## Mn11SiO24 in P2, compare: mixture
LDA results
volume in LDA: 8.50 Å³ per atom
formation energy in LDA: -2.028 eV per atom
largest moment on an atom in LDA: 2.12 μB

## Li$_5$CuO$_4$ in C2/m, #12
r²SCAN results
electronic permittivity by r2SCAN: 4.05